First-principles data

clean C54-TiSi$_2$(001) surface, reaction C3H9Si* + H2O → C3H10OSi + H* at a full inhibitor layer of (dimethylamino)trimethylsilane (bound by SiMe3(NMe2) → SiC3H9* + C2H6N*; 1.3 per nm²), 1.57 nm² cell / optB88-vdW//r²SCAN+rVV10 (remark: r2SCAN+rVV10 missed its lab check on layers' densities and losses; a higher saddle may lie on the way; the slab has a lower form) / activation barrier (from the adsorbed state) 0.51 eV / transition-state energy (relative to the separated reactants) -0.13 eV
alpha-antimony telluride, carbon-on-tellurium substitution, on the 6c site with 3 Sb neighbours at a mean 3.00 Å, in the growth that favours it most, with chemical potentials relative to the elements of 0 eV for C and -0.22 eV for Te / r²SCAN+rVV10 with HSE06 band edges (remark: an unsure finite-size correction; not checked against measurements) / formation energy with Fermi level at valence band top (charge -2) 3.85 eV / formation energy with Fermi level in mid gap 3.42 eV